First-principles data

Calculations on amorphous Sb-Te-Se-Ge (27 at.% Te, 15 at.% Se and 10 at.% Ge, balance Sb) with DFT-r2SCAN (remark: a learned potential made the glass) yield a total dielectric constant (electronic + ionic) of 41.3.
With r²SCAN+rVV10, we obtain for amorphous Ge-Te-As-Sb (31 at.% Te, 25 at.% As and 13 at.% Sb, balance Ge) (remark: a learned potential made the glass) a volumetric mass density of 5.488 g/cm³, a tensile modulus of 32.8 GPa, a mean coordination of 3.06, a mean bond length of 2.635 Å and a formation energy relative to the pure elements of 0.0769 eV per atom.
Calculations on amorphous zirconium lanthanum silicon hafnium oxide (Zr0.36La0.26Si0.26Hf0.12O1.87) with r²SCAN with HSE06's shift (remark: a learned potential made the glass) yield a calculated Tauc gap of 5.43 eV and a refractive index at 633 nm of 1.977.
Calculations on amorphous Hf59Nb20Ti11Al10 oxide with r²SCAN+rVV10 (remark: a learned potential made the glass) yield a volumetric mass density of 7.263 g/cm³, a tensile modulus of 136 GPa, an average cation CN of 6.09, a mean bond length of 2.048 Å and a formation energy relative to the pure elements of -3.44 eV per atom.